CaZrFe4Si4 (space group P4/mmm) by HLE17 -> density of states within about 0.4 eV of the Fermi level 0.828 states/eV per atom, spin polarisation near the Fermi level -40.92 %, largest spin moment on one atom 1.873 μB
Fe2Pd4Se3S (space group Cm, No. 8) by DFT (PBEsol) -> density of states within about 0.4 eV of the Fermi level 0.547 states/eV per atom, energy of mixing from FePd2Se2 and FePd2S2 in the Ibam structure 3.516 meV/atom